{"formula": "Ta₂Nb₂Ru₅Co", "sg": "P1̄, no. 2", "xc": "BEEF-vdW", "remark": "doubtful: it includes the strain energy of another functional's geometry", "E − E(Cm order, 80% unlike pairs) [meV per atom]": -0.104}
{"formula": "BaSc₂HfO₆", "sg": "P4/mmm, no. 123", "xc": "DFT (PBEsol)", "theoretical bandgap [eV]": 1.54}
{"formula": "ReTe₂Cl₁₂", "sg": "P1̄, no. 2", "xc": "hybrid DFT (HSE06)", "largest atomic spin magnetic moment [Bohr magnetons]": 2.550}
{"formula": "AlSiSbN₄", "sg": "R3, no. 146", "xc": "TM", "electron band mass [m₀]": 0.38}
{"formula": "In₅P₂Bi₂Sb", "sg": "C2, no. 5", "case": "(001) in-plane biaxial strain of -0.75%", "xc": "DFT (r2SCAN)", "atomic volume [Å^3/atom]": 31.9}
{"formula": "Na₄K₂I₅Cl", "sg": "C2/m, no. 12", "case": "shear strain of +1.2% between the [010] and [001] directions", "xc": "hybrid DFT (HSE06)", "remark": "doubtful: the differences between the cells may be largely numerical noise or rounding", "theoretical minimum direct band gap [eV]": 4.503}
{"formula": "CaPt2As", "sg": "I-42d", "case": "on the lattice of BaPt2As", "xc": "DFT (r2SCAN)", "average nearest-neighbour interatomic distance [Å]": 2.666, "⟨d_NN⟩ (Ca site, 12-fold coordination) [Å]": 3.604}
{"formula": "tantalum ditelluride (TaTe₂)", "sg": "P6̄m2, no. 187", "xc": "r2SCAN+D3(BJ)", "DOS within ~0.4 eV of E_F [states/eV per atom]": 0.685}
{"formula": "molybdenum digermanide (MoGe₂)", "sg": "P6₂22, no. 180", "xc": "PBEsol+DMFT", "largest long-lived d-shell local moment in the paramagnetic state [Bohr magnetons]": 0.000, "maximum instantaneous local moment of a d shell [Bohr magnetons]": 1.726, "quasiparticle mass enhancement": 1.072}
{"formula": "ScPd₆Si₂", "sg": "P6̄2m, no. 189", "xc": "r2SCAN+rVV10", "DOS within ~0.2 eV of E_F [states/eV per atom]": 0.223}
{"formula": "Na₂UF₈", "sg": "I4/mmm, no. 139", "case": "(001) in-plane biaxial strain of +2.4%", "xc": "r2SCAN+D3(BJ)+SOC", "theoretical minimum direct band gap [eV]": 3.119}
{"formula": "MnCr₂SnO₆", "sg": "R3, no. 146", "xc": "rigid-ion Morse (force field)", "bulk modulus B [GPa]": 189}
{"formula": "KGaC₂O₆", "sg": "R3̄, no. 148", "xc": "hybrid DFT (HSE06)", "electron band mass [m₀]": 0.97}
{"formula": "Ca₁₀N₄SeS₃", "sg": "P1, no. 1", "xc": "DFT (r2SCAN)", "bulk modulus B [GPa]": 64}
{"formula": "RhC₆N₆H₃", "sg": "P3̄1m, no. 162", "xc": "DFT (r2SCAN)", "remark": "doubtful", "electron band mass [m₀]": 1.97}
{"formula": "WHfSSe₂Te", "sg": "P3m1, no. 156", "xc": "SCAN+rVV10", "DOS within ~0.4 eV of E_F [states/eV per atom]": 0.261}